Ba₄AuO (I4₁/a) by r2SCAN -> absolute value of the nuclear quadrupole coupling constant of oxygen 0.328 MHz, highest ν_NQR(O) 0.099 MHz
MgPdO₃ (R3c) by r2SCAN -> absolute value of the nuclear quadrupole coupling constant of oxygen 8.75 MHz, highest ν_NQR(O) 2.40 MHz
La₂Rh₄CuSb₃ (P4̄m2) by r2SCAN -> absolute value of the nuclear quadrupole coupling constant of copper 6.31 MHz, highest ν_NQR(Cu) 3.16 MHz
CaNbSbO₆ (P3̄1c) by r2SCAN -> absolute value of the nuclear quadrupole coupling constant of niobium 44.1 MHz, highest ν_NQR(Nb) 7.36 MHz, principal component of the electric field gradient at the antimony site 2.00 ×10²¹ V/m², electric field gradient asymmetry η at the antimony nucleus 0.00, absolute value of the nuclear quadrupole coupling constant of antimony 26.3 MHz, highest ν_NQR(Sb) 7.89 MHz
ZrMo (P4/nmm) by r2SCAN -> absolute value of the nuclear quadrupole coupling constant of molybdenum 1.51 MHz, highest ν_NQR(Mo) 0.453 MHz
GeS (Pmma) by r²SCAN+rVV10 -> absolute value of the nuclear quadrupole coupling constant of sulfur 30.8 MHz, highest ν_NQR(S) 15.8 MHz
CaMgZn (Cmcm) by r2SCAN -> absolute value of the nuclear quadrupole coupling constant of magnesium 5.70 MHz, highest ν_NQR(Mg) 1.71 MHz, principal component of the electric field gradient at the zinc site -2.67 ×10²¹ V/m², electric field gradient asymmetry η at the zinc nucleus 0.17, absolute value of the nuclear quadrupole coupling constant of zinc 7.87 MHz, highest ν_NQR(Zn) 2.35 MHz
LiReCl₆ (C2/m) by r²SCAN+rVV10 -> absolute value of the nuclear quadrupole coupling constant of rhenium 1035 MHz, highest ν_NQR(Re) 301 MHz
Nb₂Ni₃Pt₃ (R32) by r2SCAN -> absolute value of the nuclear quadrupole coupling constant of nickel 17.4 MHz, highest ν_NQR(Ni) 9.39 MHz
double perovskite La₂NiRuO₆ by r²SCAN+U -> absolute value of the nuclear quadrupole coupling constant of nickel 2.20 MHz, highest ν_NQR(Ni) 1.27 MHz, principal component of the electric field gradient at the ruthenium site -18.7 ×10²¹ V/m², electric field gradient asymmetry η at the ruthenium nucleus 0.20, absolute value of the nuclear quadrupole coupling constant of ruthenium 208 MHz, highest ν_NQR(Ru) 61.9 MHz
Tl₃LaSb₂Te₆ (C2/m) by r²SCAN+rVV10 -> absolute value of the nuclear quadrupole coupling constant of antimony 39.6 MHz, highest ν_NQR(Sb) 11.7 MHz
SmCo₃B₂ (P6/mmm) by r2SCAN -> absolute value of the nuclear quadrupole coupling constant of boron 0.146 MHz, highest ν_NQR(B) 0.073 MHz